First-principles data

* (2×2) phase of fcc-site O on Ir(111) at 1/4 ML coverage, Br atom (bonded to Ti, and to Ir of the surface; one of 3 alike) of intact adsorbed TiBr4, surface coverage 0.98 nm⁻²: r²SCAN+rVV10 (remark: at best metastable, as a reacted form is lower; a bond of the surface opens) bond length Br-Ti 2.60 Å, bond length Br-Ir (to the surface) 2.55 Å, height above the adsorbate-free surface's top heavy atom 1.3 Å